Simulation summary

When TaSn2S3Se3 in P3m1 is calculated with optB88-vdW, the density of states within about 0.2 eV of the Fermi energy is 0.273 states/eV per atom.